KBaVS₄ in P2₁/m | DFT (PBE) | calculated least direct gap: 1.56 eV